Task: estimate the harmonic transition-state theory on rev-vdW-DF2 result for AlH(CH3)Cl* → Al(CH3)Cl* + H* on Al/Cu-terminated η2-CuAl(001) (axes b < c < a) (remark: this method missed its lab check on barriers).
Answer: log10 k_fwd (s⁻¹) at 200 °C 5.8, log10 k_fwd (s⁻¹) at 300 °C 7.1, log10 k_fwd (s⁻¹) at 400 °C 8.0, common logarithm of the rate constant of the back reaction in s⁻¹ per site, at 300 °C and unit coverages 9.0 and reactive sticking coefficient at 300 °C (log10) 0.0

Q: What does harmonic transition-state theory on rev-vdW-DF2 give for Rh(C2H4)2(acac)(a) → Rh(C2H4)2(a) + acac(a) on rhodium(100) (acac: acetylacetonate) (remark: this method missed its lab check on barriers; DFT didn't follow the whole path)?
A: The log10 k_fwd (s⁻¹) at 200 °C is 5.9, the log10 k_fwd (s⁻¹) at 300 °C is 7.3, the log10 k_fwd (s⁻¹) at 400 °C is 8.3, the common logarithm of the rate constant of the back reaction in s⁻¹ per site, at 300 °C and unit coverages is -0.8 and the reactive sticking coefficient at 300 °C (log10) is 0.0.

Q: What does harmonic transition-state theory on rev-vdW-DF2 give for the surface reaction NH3_ads + I_ads → NH2_ads + HI_ads on Al-terminated NiAl(100) (remark: this method missed its lab check on barriers; no saddle, and the path may rise further)?
A: The lg(kf/s⁻¹) at 200 °C, site-normalised, unit coverages is -6.1, the lg(kf/s⁻¹) at 300 °C, site-normalised, unit coverages is -2.6, the lg(kf/s⁻¹) at 400 °C, site-normalised, unit coverages is -0.1 and the common logarithm of the rate constant of the back reaction in s⁻¹ per site, at 300 °C and unit coverages is 8.8.

Task: estimate the harmonic transition-state theory on optB88-vdW//rev-vdW-DF2 result for IrCl(CO)3* ⟶ IrCl(CO)2* + CO* on Al/Ir-terminated IrAl(110) with an H areal density of 7.8 atoms per nm² (1.02 nm² cell) (remark: the same calculation in rev-vdW-DF2 missed its lab check on clean surfaces' barriers; a bond is so stretched that an adsorbate may be little more than its pieces; an adsorbed state may be short-lived; the layer rearranges into a higher form than its reference, and a lower one may exist; may be too fast, as any rise to the separated fragments isn't counted; further bonds break past the saddle).
Answer: log10 k_fwd (s⁻¹) at 200 °C 7.9, log10 k_fwd (s⁻¹) at 300 °C 8.6 and log10 k_fwd (s⁻¹) at 400 °C 9.2